DFT results

formula; space group; system; method; remark; ΔE_sub [eV]
hexagonal Al2Au3Zr; P63/mmc; Pt_Au center (11-fold site), 1 in 18; r²SCAN; -; -1.34
trigonal Sn2Ti2ZrS10; P3m1; N_S center (site 6 of 10), 1 in 30; rVV10; -; 2.74
wurtzite-stannite ZnCu2GeS4; -; P_S center (site 1 of 3), 1 in 16; r²SCAN; -; 1.27
Co2AlGe; P4/mmm; In substituting for Ge, 1 in 8; r²SCAN+rVV10; doubtful: it includes the strain energy of another functional's geometry; -0.99
tetragonal AuCoSr2N; P4/mmm; Ag_Au center, 1 in 6; DFT-LDA; doubtful: it includes the strain energy of another functional's geometry; 0.92
trigonal AlIn3N3P; P3m1; Ga_In center (next to 4 N), 1 in 12; GGA-PBEsol; -; -0.80
delafossite ScCuO2; R-3m; Ta substituting for Sc, 1 in 7; GGA-PBEsol; -; 4.45
tetragonal Sr3SiO5; P4/ncc; Ge_O center (4-fold site), 1 in 20; DFT-LDA; doubtful: it includes the strain energy of another functional's geometry; 8.63
monoclinic V2MgP2O10; C2/m; Cr_V center, 1 in 6; r²SCAN; -; 2.12
hexagonal Zn3MgCa2; P63/mmc; Cu_Mg center, 1 in 6; r²SCAN; -; 0.08
orthorhombic Sn2TlBr5; Fmmm; In_Sn center, 1 in 8; AM05; doubtful: it includes the strain energy of another functional's geometry; 0.73
orthorhombic Y2CaSe4; Imma; Bi_Se center (4-fold site), 1 in 32; HSE; doubtful: it includes the strain energy of another functional's geometry; 3.53
ZrCo3Si2; P6/mmm; Ge substituting for Si, 1 in 12; vdW-DF2; doubtful: it includes the strain energy of another functional's geometry; 0.94
rhombohedral TlRbI2; R3m; Hg_Tl center, 1 in 7; HSE; -; 1.73
PtNi3CuAl3; P4mm; Fe substituting for Pt, 1 in 4; PET-OMat-S (machine-learned potential); -; 1.39
tetragonal Al5Ni2Zr; I4/mmm; W_Zr center, 1 in 5; r²SCAN+SOC; -; 2.17
trigonal Cr2Ta4C3; P3m1; Hf_Ta center (site 4 of 4), 1 in 16; r²SCAN+SOC; doubtful: it includes the strain energy of another functional's geometry; 0.18
monoclinic Ga2Ba6O; P21/c; La_Ba center (site 1 of 3), 1 in 24; HSE; doubtful: it includes the strain energy of another functional's geometry; -0.26
NiCu8; I4/mmm; Mn substituting for Cu (next to 10 Cu and 2 Ni), 1 in 24; SOGGA; doubtful: it includes the strain energy of another functional's geometry; 0.34
orthorhombic Ga3InP4; Amm2; Zn_In center, 1 in 4; HSE; -; 0.77
rhombohedral GeAs2Te4; R-3m; C_As center, 1 in 8; rev-vdW-DF2; doubtful: two programs disagree under rev-vdW-DF2; 3.55
Ta3Ru4Al; P4/mmm; Zn substituting for Al, 1 in 4; r²SCAN+SOC; doubtful: it includes the strain energy of another functional's geometry; 1.07
orthorhombic AlGa3PAs3; Pmm2; Zn_Al center, 1 in 4; DFT-LDA; doubtful: it includes the strain energy of another functional's geometry; 1.03
Pt2Ge; P31m; Au substituting for Pt (11-fold site), 1 in 18; BLYP; doubtful: it includes the strain energy of another functional's geometry; 0.42